Computed values

With BLYP, we obtain for LaIrSi-type PtBaAs (001) (13.4 Å thick layer) (remark: doubtful: it includes the strain energy of another functional's geometry) a surface energy of 0.5 J m-2. Calculations on AlNi2Hf2 (100) (P4/mbm) (7.0 Å thick layer) with GGA-PBE yield a surface energy of 2.1 J m-2.